Simulation summary

Within transition-state theory on HSE06-D3(BJ)//r2SCAN+rVV10, the reaction GeH4(g) → GeH3* + H* (dissociative adsorption) at the two atoms of one dimer (bare Si and bare Si) on clean Si(001)-(2×1) with one As substituted at the closest like top-layer site that is not bonded to the reaction site (2.36 nm² supercell) (remark: r2SCAN+rVV10 missed its lab check on barriers) is found to have a log k (base 10, s⁻¹) referenced to the adsorbed state, T = 800 °C of 10.8 and a log k (base 10, s⁻¹) referenced to the adsorbed state, T = 1000 °C of 11.0.
Zr-substituted perovskite CaTiO₃ (7 Zr on Ti sites per 8 formula units) (single SQS, zero stress, space group P1̄, pseudocubic axes a ≤ b ≤ c) was studied in r2SCAN+rVV10 (remark: not checked against measurements), where its lattice parameter a equals 3.971 Å, its lattice parameter b equals 3.980 Å, its unit cell parameter c equals 3.981 Å, its volume per formula unit equals 62.90 Å³, its average bond angle at anions shared by neighboring octahedra equals 145.9 deg and its maximum deviation of the cell angles from 90° equals 1.9 deg.